DFT results

When monoclinic barium bromate [C2/c] is calculated with r²SCAN, the mean on site force constant (Ba) is 87 N/m, the mean on site force constant (Br) is 646 N/m and the mean on site force constant (O) is 219 N/m.
When rhombohedral Ca1 O12 Pd2 Sr7 [R32] is calculated with r²SCAN, the mean on site force constant (Sr) is 126 N/m, the mean on site force constant (Ca) is 171 N/m, the mean on site force constant (Pd) is 546 N/m and the mean on site force constant (O) is 148 N/m.
When tetragonal Cu2 Mo1 Se4 [P-42m] is calculated with r²SCAN+rVV10, the mean on site force constant (Cu) is 103 N/m, the mean on site force constant (Mo) is 406 N/m and the mean on site force constant (Se) is 150 N/m.
We ran r²SCAN on SrAg2SiS4 [I222] and found that its mean on site force constant (Ag) is 51 N/m, its mean on site force constant (Sr) is 45 N/m, its mean on site force constant (Si) is 298 N/m and its mean on site force constant (S) is 137 N/m.
We ran r²SCAN on tetragonal lithium scandate [I4_1/amd] and found that its mean on site force constant (Li) is 51 N/m, its mean on site force constant (Sc) is 288 N/m and its mean on site force constant (O) is 180 N/m.
When monoclinic chromium trichloride is calculated with r²SCAN+U+rVV10, the mean on site force constant (Cr) is 233 N/m and the mean on site force constant (Cl) is 106 N/m.
When Ba6Ca2RuIr3O18 [Cm] is calculated with r²SCAN, the mean on site force constant (Ba) is 64 N/m, the mean on site force constant (Ca) is 183 N/m, the mean on site force constant (Ru) is 548 N/m, the mean on site force constant (Ir) is 708 N/m and the mean on site force constant (O) is 170 N/m.
We ran r²SCAN on orthorhombic In1 O6 Rb1 Se2 [Pnma] and found that its mean on site force constant (Rb) is 31 N/m, its mean on site force constant (In) is 260 N/m, its mean on site force constant (Se) is 565 N/m and its mean on site force constant (O) is 228 N/m.
We ran r²SCAN on orthorhombic Ca1 O6 Sn2 Sr1 [Pmc2_1] and found that its mean on site force constant (Sr) is 138 N/m, its mean on site force constant (Ca) is 106 N/m, its mean on site force constant (Sn) is 424 N/m and its mean on site force constant (O) is 187 N/m.
When orthorhombic indium tantalate [Pnc2] is calculated with r²SCAN, the mean on site force constant (In) is 261 N/m, the mean on site force constant (Ta) is 532 N/m and the mean on site force constant (O) is 229 N/m.
When SrMn(SO4)2 [R-3] is calculated with r²SCAN+U, the mean on site force constant (Sr) is 64 N/m, the mean on site force constant (Mn) is 126 N/m, the mean on site force constant (S) is 1246 N/m and the mean on site force constant (O) is 360 N/m.
When Ti4V2O9 [Cc] is calculated with r²SCAN+U, the mean on site force constant (Ti) is 282 N/m, the mean on site force constant (V) is 231 N/m and the mean on site force constant (O) is 192 N/m.
We ran r²SCAN on monoclinic zinc molybdate [P2_1/c] and found that its mean on site force constant (Zn) is 150 N/m, its mean on site force constant (Mo) is 944 N/m and its mean on site force constant (O) is 263 N/m.
We ran r²SCAN on tetragonal B25 Mg2 [P-4n2] and found that its mean on site force constant (Mg) is 177 N/m and its mean on site force constant (B) is 336 N/m.
We ran r²SCAN on trigonal Cd2 P2 Sr1 [P-3m1] and found that its mean on site force constant (Sr) is 69 N/m, its mean on site force constant (Cd) is 74 N/m and its mean on site force constant (P) is 110 N/m.
We ran r²SCAN on zeta-Fe2N-type divanadium carbide and found that its mean on site force constant (V) is 261 N/m and its mean on site force constant (C) is 302 N/m.